Simulation summary

BaPt2Au3 (Cmmm); PET-OMat-S (machine-learned potential); bulk elastic modulus: 104 GPa
AlCuMo (Imma, No. 74); EAM (force field); V/N: 14.9 Å³ per atom